First-principles data

Q: What does LAK on r2SCAN geometries give for a Zn atom (bonded to 4 O at 1.94 to 2.02 Å) in amorphous In-Ga-Zn-O (In:Ga:Zn = 2:1:3) (defect-free, quenched sample 1) (remark: such values missed their lab check; a learned potential made the glass; the sign means little, as η is near 1)?
A: The quadrupole coupling C_Q of ⁶⁷Zn is 13.5 MHz.

Q: What does HSE06 on r2SCAN geometries give for a Zn atom (bonded to 4 O; 3.85 Å from the defect) at an O vacancy (charge +2; the missing O was bonded to 1 In, 1 Ga and 1 Zn; nearest metals Zn at 2.4 Å, In at 2.5 Å, Ga at 2.8 Å, Zn at 3.1 Å and Zn at 3.3 Å) in amorphous In-Ga-Zn-O (In:Ga:Zn = 1:3:2) (remark: such values missed their lab check; a learned potential made the glass; the sign means little, as η is near 1)?
A: The quadrupole coupling C_Q of ⁶⁷Zn is -24.3 MHz.

Task: estimate the LAK on r2SCAN geometries result for a Zn atom (bonded to 5 O; 3.52 Å from the defect) at interstitial H (charge +1; as a hydroxyl; nearest metals Zn at 2.4 Å, In at 2.5 Å, Ga at 2.5 Å, Ga at 2.5 Å and Zn at 2.6 Å) in amorphous In-Ga-Zn-O (In:Ga:Zn = 2:1:2) (remark: such values missed their lab check; a learned potential made the glass).
Answer: quadrupole coupling C_Q of ⁶⁷Zn -19.4 MHz

Task: estimate the HSE06 on r2SCAN geometries result for a Zn atom (neighbours O at 1.97, 2.00 and 2.07 Å; H at 1.65 Å; nearest metal Zn at 2.67 Å; 1.65 Å from the defect) at interstitial H (charge -1; as H on metal; nearest metals Zn at 1.6 Å, In at 1.9 Å, Zn at 2.4 Å, Zn at 2.7 Å and In at 2.8 Å) in non-crystalline In-Zn oxide of metal composition In:Zn = 1:1 (remark: such values missed their lab check; a learned potential made the glass; usually not the lowest form at this charge).
Answer: quadrupole coupling C_Q of ⁶⁷Zn 35.3 MHz and field-gradient asymmetry η 0.38

Q: What does LAK on r2SCAN geometries give for a Zn atom (neighbours O at 1.82, 1.89 and 1.95 Å; nearest metal Ga at 2.66 Å; 2.43 Å from the defect) at an O vacancy (charge +2; the missing O was bonded to 4 Zn; nearest metals Zn at 2.4 Å, Zn at 2.5 Å, Zn at 2.5 Å, Zn at 2.7 Å and Zn at 3.6 Å) in non-crystalline Ga-Zn oxide of metal composition Ga:Zn = 1:5 (remark: such values missed their lab check; a learned potential made the glass)?
A: The quadrupole coupling C_Q of ⁶⁷Zn is 52.9 MHz and the field-gradient asymmetry η is 0.60.

Task: estimate the r2SCAN result for a Zn atom (bonded to 5 O; 3.64 Å from the defect) at interstitial H (charge +1; as a hydroxyl; nearest metals Zn at 2.2 Å, In at 2.5 Å, In at 2.6 Å, In at 2.7 Å and In at 2.9 Å) in amorphous In-Ga-Zn-O (In:Ga:Zn = 10:1:1) (remark: such values missed their lab check; a learned potential made the glass).
Answer: quadrupole coupling C_Q of ⁶⁷Zn 19.8 MHz and field-gradient asymmetry η 0.71

Task: estimate the LAK on r2SCAN geometries result for a Zn atom (bonded to 4 O; 2.55 Å from the defect) at an O vacancy (charge +2; the missing O was bonded to 3 In and 1 Zn; nearest metals In at 2.1 Å, In at 2.4 Å, Zn at 2.5 Å, In at 2.8 Å and Zn at 3.1 Å) in amorphous In-Ga-Zn oxide (In:Ga:Zn = 2:1:1) (remark: such values missed their lab check; a learned potential made the glass; includes a lasting rearrangement of the glass).
Answer: quadrupole coupling C_Q of ⁶⁷Zn -22.2 MHz

Q: What does LAK on r2SCAN geometries give for a Zn atom (bonded to 4 O at 1.88 to 2.07 Å) in low-density amorphous InGaZnO4 (5.53 g/cm³) (defect-free, quenched sample 4) (remark: such values missed their lab check; a learned potential made the glass)?
A: The quadrupole coupling C_Q of ⁶⁷Zn is 28.7 MHz.

Q: What does LAK on r2SCAN geometries give for a Zn atom (bonded to 4 O; 2.33 Å from the defect) at interstitial H (charge -1; as a hydroxyl; nearest metals Zn at 2.3 Å, Zn at 2.5 Å, In at 2.6 Å, In at 2.6 Å and In at 2.9 Å) in amorphous In-Ga-Zn-O (In:Ga:Zn = 3:1:2) (remark: such values missed their lab check; a learned potential made the glass; it may ionize in a larger cell; metals trap two of the electrons, and in HSE06 such forms are almost never as stable as charge +1)?
A: The quadrupole coupling C_Q of ⁶⁷Zn is 17.4 MHz.

Task: estimate the r2SCAN with semicore states result for a Zn atom (bonded to 4 O at 1.95 to 2.04 Å) (the higher in coupling of 2 such) in amorphous In-Ga-Zn-O (In:Ga:Zn = 5:1:6) (defect-free, quenched sample 4) (remark: such values missed their lab check; a learned potential made the glass).
Answer: quadrupole coupling C_Q of ⁶⁷Zn 19.2 MHz

Task: estimate the r2SCAN result for a Zn atom (bonded to 3 O; 1.44 Å from the defect) at an O vacancy holding one H (charge -1; as H on metal; the missing O was bonded to 1 Ga and 3 Zn; nearest metals Zn at 1.4 Å, Zn at 1.4 Å, Zn at 1.6 Å, Zn at 3.4 Å and Zn at 3.4 Å) in amorphous In-Ga-Zn-O (In:Ga:Zn = 1:3:6) (remark: such values missed their lab check; a learned potential made the glass; metals trap two of the electrons, and in HSE06 such forms are almost never as stable as charge +1).
Answer: quadrupole coupling C_Q of ⁶⁷Zn 21.4 MHz and field-gradient asymmetry η 0.70

Task: estimate the HSE06 on r2SCAN geometries result for a Zn atom (bonded to 5 O at 1.88 to 2.29 Å) in non-crystalline Ga-Zn oxide of metal composition Ga:Zn = 2:1 (defect-free, quenched sample 1) (remark: such values missed their lab check; a learned potential made the glass).
Answer: quadrupole coupling C_Q of ⁶⁷Zn -34.2 MHz

Q: What does r2SCAN give for a Zn atom (bonded to 3 O; to 4 O without the defect; 2.70 Å from the defect) at interstitial H (charge -1; as a hydroxyl; nearest metals Zn at 2.3 Å, Zn at 2.4 Å, In at 2.7 Å, Zn at 2.7 Å and Zn at 2.8 Å) in amorphous In-Zn oxide (In:Zn = 1:3) (remark: such values missed their lab check; a learned potential made the glass; it may ionize in a larger cell; metals trap two of the electrons, and in HSE06 such forms are almost never as stable as charge +1)?
A: The quadrupole coupling C_Q of ⁶⁷Zn is 22.7 MHz and the field-gradient asymmetry η is 0.34.

Q: What does LAK on r2SCAN geometries give for a Zn atom (bonded to 4 O at 1.92 to 1.99 Å) in amorphous In-Ga-Zn-O (In:Ga:Zn = 1:1:4) (defect-free, quenched sample 4) (remark: such values missed their lab check; a learned potential made the glass)?
A: The quadrupole coupling C_Q of ⁶⁷Zn is -19.4 MHz.

Task: estimate the HSE06 on r2SCAN geometries result for a Zn atom (neighbours O at 1.90, 1.92 and 2.00 Å; H at 1.76 Å; nearest metal Zn at 3.13 Å; 1.76 Å from the defect) at an O vacancy holding one H (charge +1; as H on metal; the missing O was bonded to 3 In and 1 Zn; nearest metals Zn at 2.2 Å, In at 2.2 Å, In at 2.3 Å, In at 2.3 Å and Zn at 3.4 Å) in amorphous In-Zn oxide (In:Zn = 2:1) (remark: such values missed their lab check; a learned potential made the glass; the sign means little, as η is near 1).
Answer: quadrupole coupling C_Q of ⁶⁷Zn 21.5 MHz and field-gradient asymmetry η 0.97

Task: estimate the r2SCAN result for a Zn atom (neighbours O at 1.92, 1.97 and 2.00 Å; H at 1.75 Å; nearest metal In at 2.78 Å; 1.75 Å from the defect) at an O vacancy holding one H (charge +1; as H on metal; the missing O was bonded to 2 In and 2 Zn; nearest metals Zn at 2.0 Å, Zn at 2.1 Å, In at 2.1 Å, In at 2.4 Å and Zn at 3.4 Å) in amorphous In-Zn oxide (In:Zn = 1:2) (remark: such values missed their lab check; a learned potential made the glass).
Answer: quadrupole coupling C_Q of ⁶⁷Zn 25.8 MHz and field-gradient asymmetry η 0.74

Task: estimate the HSE06 on r2SCAN geometries result for a Zn atom (bonded to 4 O at 1.92 to 2.10 Å) in amorphous In-Ga-Zn-O (In:Ga:Zn = 4:2:3) (defect-free, quenched sample 2) (remark: such values missed their lab check; a learned potential made the glass).
Answer: quadrupole coupling C_Q of ⁶⁷Zn 28.1 MHz

Task: estimate the HSE06 on r2SCAN geometries result for a Zn atom (bonded to 5 O at 1.99 to 2.14 Å) in amorphous In-Ga-Zn-O (In:Ga:Zn = 5:1:3) (defect-free, quenched sample 3) (remark: such values missed their lab check; a learned potential made the glass).
Answer: quadrupole coupling C_Q of ⁶⁷Zn 16.8 MHz

Q: What does LAK on r2SCAN geometries give for a Zn atom (bonded to 4 O; 2.94 Å from the defect) at an O vacancy holding one H (charge -1; as H on metal; the missing O was bonded to 4 Zn; nearest metals Zn at 1.6 Å, Zn at 1.8 Å, Zn at 1.9 Å, Zn at 2.1 Å and Zn at 2.9 Å) in non-crystalline Ga-Zn oxide of metal composition Ga:Zn = 1:2 (remark: such values missed their lab check; a learned potential made the glass; it may ionize in a larger cell; metals trap two of the electrons, and in HSE06 such forms are almost never as stable as charge +1)?
A: The quadrupole coupling C_Q of ⁶⁷Zn is 19.1 MHz.

Task: estimate the LAK on r2SCAN geometries result for a Zn atom (bonded to 4 O; 2.27 Å from the defect) at interstitial H (charge -1; as a hydroxyl; nearest metals Zn at 2.3 Å, Ga at 2.3 Å, Ga at 2.5 Å, Ga at 3.2 Å and Zn at 3.3 Å) in non-crystalline Ga-Zn oxide of metal composition Ga:Zn = 1:1 (remark: such values missed their lab check; a learned potential made the glass; it may ionize in a larger cell; metals trap two of the electrons, and in HSE06 such forms are almost never as stable as charge +1; includes a lasting rearrangement of the glass).
Answer: quadrupole coupling C_Q of ⁶⁷Zn -22.1 MHz

Q: What does HSE06 on r2SCAN geometries give for a Zn atom (bonded to 5 O; 3.63 Å from the defect) at an O vacancy holding one H (charge -1; as H on metal; the missing O was bonded to 3 In and 1 Zn; nearest metals Ga at 1.7 Å, In at 1.7 Å, In at 2.5 Å, In at 2.9 Å and Zn at 3.2 Å) in amorphous In-Ga-Zn-O (In:Ga:Zn = 4:1:1) (remark: such values missed their lab check; a learned potential made the glass; metals trap two of the electrons, and in HSE06 such forms are almost never as stable as charge +1; the sign means little, as η is near 1)?
A: The quadrupole coupling C_Q of ⁶⁷Zn is -17.2 MHz.

Task: estimate the HSE06 on r2SCAN geometries result for a Zn atom (with a share of the trapped electrons; neighbours O at 1.95, 2.05 and 2.16 Å; nearest metal Ga at 2.39 Å; 3.61 Å from the defect) at an O vacancy holding one H (charge -1; as H on metal; the missing O was bonded to 1 Ga and 2 Zn; nearest metals Zn at 1.6 Å, Zn at 1.9 Å, Ga at 2.0 Å, Zn at 2.9 Å and Ga at 3.3 Å) in amorphous In-Ga-Zn-O (In:Ga:Zn = 1:1:2) (remark: such values missed their lab check; a learned potential made the glass; it may ionize in a larger cell; metals trap two of the electrons, and in HSE06 such forms are almost never as stable as charge +1).
Answer: quadrupole coupling C_Q of ⁶⁷Zn 25.7 MHz and field-gradient asymmetry η 0.86

Q: What does r2SCAN give for a Zn atom (bonded to 5 O; to 4 O without the defect; 3.92 Å from the defect) at interstitial H (charge -1; as H on metal; nearest metals Zn at 1.6 Å, Zn at 1.9 Å, Zn at 2.4 Å, Zn at 2.4 Å and Zn at 2.9 Å) in non-crystalline In-Zn oxide of metal composition In:Zn = 1:5 (remark: such values missed their lab check; a learned potential made the glass; usually not the lowest form at this charge)?
A: The quadrupole coupling C_Q of ⁶⁷Zn is -18.3 MHz and the field-gradient asymmetry η is 0.39.

Q: What does LAK on r2SCAN geometries give for a Zn atom (bonded to 4 O; to 5 O without the defect; 2.27 Å from the defect) at an O vacancy holding two H (charge +2; as one H on metal and a hydroxyl; the missing O was bonded to 1 In and 3 Zn; nearest metals In at 2.0 Å, Zn at 2.1 Å, Zn at 2.3 Å, Zn at 2.8 Å and Zn at 3.1 Å) in amorphous In-Ga-Zn-O (In:Ga:Zn = 3:1:1) (remark: such values missed their lab check; a learned potential made the glass)?
A: The quadrupole coupling C_Q of ⁶⁷Zn is 28.4 MHz.